PtAu (R-3m) by GGA-PBE => lattice parameter along the a axis 2.848 angstrom, c-axis length 14.24 angstrom, density 19.53 g/cc, mean NN distance 2.848 angstrom, minimum interatomic distance 2.848 angstrom
Nb3CN2 (Immm), (001) surface, 14.1 Å film by GGA-PBEsol => mean density of states in a window of roughly ±0.2 eV centred on E_F 0.475 states/eV per atom
CdMg₄SeTe₄ (R-3m), neutral lithium at an interstitial site, 30-atom supercell, referenced to the pure elements by rev-vdW-DF2 (remark: doubtful: it includes the strain energy of another functional's geometry) => formation enthalpy -0.63 eV
Br₂Fe₂O₅Sr₃ (I4/mmm), cadmium atom occupying an iron lattice site, substituted fraction x = 1/4 by LDA (remark: not the ground state) => net spin magnetization integrated over the cell 12.7 μ_B, highest spin moment of any atom 3.594 μ_B
AuVZn₂ (P4/mmm) by PW91 => mean density of states in a window of roughly ±0.2 eV centred on E_F 0.587 states/eV per atom, avg. Fermi velocity v_F 4.078 10⁵ m/s
Mn2Nb2O7 (C2/m) by r2SCAN+rVV10 (remark: not the ground state) => magnetization M 0.91 μB/atom
(11-20)-oriented MgSSnTe surface (R3m), 18.3 Å thin film by LDA => mean NN distance 2.656 angstrom, height difference between the highest and lowest nuclei in the film 17.20 angstrom, minimum interatomic distance 2.454 angstrom
S₂Si (P4₂/nmc) by RPBE+D3 => average electron effective mass 0.38 m_e
(110)-oriented zincblende CSn surface (F-43m), slab thickness 5.4 Å, H-passivated by SevenNet-l3i5+D3(BJ) (machine-learned potential) => excess energy per unit surface area vs. the bulk and free H₂ molecules 0.062 J/m^2
MgCd4ZnSe5S (Pm) by MACE-MPA-0 (machine-learned potential) => shear modulus (VRH average) 15.35 GPa, Young's modulus E in the Hill approximation 41.23 GPa, highest Γ-point phonon frequency of the simulation cell 276.1 cm⁻¹, formation energy referenced to the Pm phases of MgCd₄ZnSe₆ and MgCd₄ZnS₆ 8.696 meV/atom, ν_VRH 0.343, v_L (polycrystal) 3.659 km s⁻¹
AlAsGaN (Pmm2) by GGA-PBE (remark: doubtful: the average over energy may be far from the value at the Fermi level itself, and can even change the other way) => mean density of states in a window of roughly ±0.4 eV centred on E_F 0.137 states/eV per atom
TiTaC2 (R-3m), (10-10) surface, 5.4 Å film by GGA-PBE => vacuum work function 4.20 eV
NiSi, (001)-cut slab, ca. 11 Å thick, outermost nickel exchanged for palladium by GGA-PBEsol => mean NN distance 2.275 angstrom, distance between the outermost atomic planes 10.04 angstrom, distance from a substituent to the closest unsubstituted atom of the slab 2.402 angstrom
(100)-oriented Al₂BP₃ surface (I-4m2), 7.2 Å thin film by PBE+D3 => electron affinity 4.99 eV
beta-Ge₃N₄, carbon atom occupying a nitrogen lattice site (site 2 of 2), substituted fraction x = 1/16 by GGA-PBEsol => net spin magnetization integrated over the cell 1 μ_B, highest spin moment of any atom 0.423 μ_B
PdNiGeSi (Pmn21), Al substituting for Si, 1 in 8 by GGA-PBE => mean density of states in a window of roughly ±0.4 eV centred on E_F 0.307 states/eV per atom
(110)-oriented Mo₅W₂ surface (C2/m), 8.7 Å thin film by SevenNet-l3i5 (machine-learned potential) => γ_surf 3.22 J/m^2
LaCrAsS (P4/nmm), neutral La vacancy, 32-atom cell, from the pure elements by r²SCAN (remark: doubtful: it includes the strain energy of another functional's geometry) => formation enthalpy 7.02 eV
FeNi₃O₈Ti₂ (C2/m) by CHGNet 0.3.0 (machine-learned potential) => shear modulus (VRH average) 26.56 GPa, Young's modulus E in the Hill approximation 74.93 GPa, highest Γ-point phonon frequency of the simulation cell 869.3 cm⁻¹, formation energy referenced to the R-3m phases of Fe₃Ni₃O₈ and Ti₃Ni₃O₈ -66.36 meV/atom, ν_VRH 0.411, v_L (polycrystal) 5.975 km s⁻¹
NbMo2 (P-3m1), (0001) surface, 8.4 Å film by SevenNet-0 (machine-learned potential) => γ_surf 3.18 J/m^2
Al₅As₂PSb₂ (P1), silicon atom occupying an arsenic lattice site (site 1 of 2), substituted fraction x = 1/6 by PET-OMat-S (machine-learned potential) => ΔE_sub 1.52 eV
willemite-II N₄Si₃ by SCAN => calculated widest DOS gap near the Fermi level E_F 4.751 eV, calculated E_LUMO − E_HOMO 4.751 eV [expt.: N4Si3 (amorphous): band gap = 5.0 eV (298 K)]
ScInN2 (P4/mmm) by PET-MAD-S 1.6 (machine-learned potential) => elastic Debye temperature θ_D 632.7 K
ClY (R-3m), two-dimensional (2D) nanosheet, 1-layer-thick film by LDA (VWN)+SOC => mean density of states in a window of roughly ±0.2 eV centred on E_F 1.727 states/eV per atom